formula & case & method & remark & impurity-induced excess boundary resistance (resistance × area) [fΩ m²] & resistance–area product (RA) [fΩ m²] & mean probability of electron backscattering into the (3 $\bar{4}$ 0) grain for incidence from that grain [%] & mean probability of electron backscattering into the (2 $\bar{1}$1 10) grain for incidence from that grain [%] & specific Landauer conductance (per unit area) [×10¹⁵ S/m²] \\
\hline
C at an asymmetric GB (Σ75, misorientation angle 52.2°, planes (3 $\bar{4}$ 0)/(2 $\bar{1}$1 10)) in Mo (bcc) & lowest-energy configuration from the search, coverage 5.37 nm⁻² & r2SCAN + Landauer transport & this method missed its lab check on pure metals' clean boundaries & 0.229 & 1.17 & 58.3 & 57.7 & 0.4945 \\